Simulation summary

AlH₃(N(CH₃)₃) adsorbed on Mo(110) precovered with 5.3 I per nm², simulation cell of 1.12 nm² in the surface plane | r2SCAN+rVV10//rev-vdW-DF2 (remark: the same calculation in rev-vdW-DF2 missed its lab check on clean surfaces; it may split as it lands; an adsorbed state may be short-lived) | change in adsorption energy from the clean surface (positive if weaker): 1.20 eV
Ru(hfac)2(CO)2 adsorbed on Ru(0001) precovered with 15.7 Zn per nm², 1.59 nm² cell, hfac: hexafluoroacetylacetonate | optB88-vdW//rev-vdW-DF2 (remark: the same calculation in rev-vdW-DF2 missed its lab check on clean surfaces; the clean surface was searched harder than the layer; it binds differently on the clean surface) | change in adsorption energy from the clean surface (positive if weaker): 2.82 eV
(CH₃)₂NNH₂/Rh(111) with 1.9 acac nm⁻² preadsorbed, 1.57 nm² cell, acac: acetylacetonate | RPBE//rev-vdW-DF2 (remark: the same calculation in rev-vdW-DF2 missed its lab check on clean surfaces; the clean surface's cell may differ in width) | change in adsorption energy from the clean surface (positive if weaker): 0.26 eV
Ir(CH2CHCHCH2)Cp adsorbed on Ir(111) precovered with 5.6 NH per nm², simulation cell of 1.61 nm² in the surface plane | r2SCAN+rVV10//rev-vdW-DF2 (remark: the same calculation in rev-vdW-DF2 missed its lab check on clean surfaces; the layer has a lower arrangement that the search missed; the search may have missed a lower arrangement of the layer; it binds differently on the clean surface) | change in adsorption energy from the clean surface (positive if weaker): 0.26 eV